Calculated properties

According to MACE-MPA-0 (machine-learned potential), orthorhombic Bi3 Sn1 (Pmm2, No. 25) (remark: doubtful: it relaxed to a cell whose proportions differ from the given one's by over 8%) has an enthalpy of formation of 0.0 eV atom⁻¹.
At the rMS-RPBEl level, orthorhombic Si2 Ta1 Ti1 (Pmn2_1, No. 31) (remark: doubtful: it includes the strain energy of another functional's geometry) shows an enthalpy of formation of -0.6 eV atom⁻¹.
According to MACE-MPA-0 (machine-learned potential), tetragonal Ge1 Ni1 Zr4 (I422, No. 97) has an enthalpy of formation of -0.5 eV atom⁻¹.
At the LDA level, monoclinic C3 Ge1 Si2 Sn1 Ta1 (Cm, No. 8) (remark: doubtful: it includes the strain energy of another functional's geometry) shows an enthalpy of formation of 0.4 eV atom⁻¹.
According to HSE06, trigonal Au1 B1 Ti1 (P-3m1, No. 164) (remark: doubtful: it includes the strain energy of another functional's geometry) has an enthalpy of formation of -0.7 eV atom⁻¹.
At the RPA@PBEsol level, Fe2Al (I4/mcm) (remark: doubtful: it includes the strain energy of another functional's geometry) shows an enthalpy of formation of 0.1 eV atom⁻¹.
At the PBEsol level, tetragonal B3 N4 Sb1 (P-4m2, No. 115) shows an enthalpy of formation of -0.5 eV atom⁻¹.
According to rVV10, trigonal Mo4 S3 Se1 Te4 (P3m1, No. 156) has an enthalpy of formation of -0.3 eV atom⁻¹.
According to PET-MAD-S 1.6 (machine-learned potential), Mo6IrPt (P4/mmm) has an enthalpy of formation of 0.0 eV atom⁻¹.
According to r2SCAN+D3(BJ), Ba2Ca2IBr7 (Cm) has an enthalpy of formation of -2.5 eV atom⁻¹.
According to PET-OMAD-S (machine-learned potential), monoclinic ordered GaP0.625Sb0.375 (Pm, No. 6) has an enthalpy of formation of -0.2 eV atom⁻¹.
According to LDA, wurtzite cadmium monoxide (remark: doubtful: it includes the strain energy of another functional's geometry) has an enthalpy of formation of -1.2 eV atom⁻¹. In experiments on CdO (monteponite, Fm-3m), the formation enthalpy is -61.7 kcal/mol (298 K).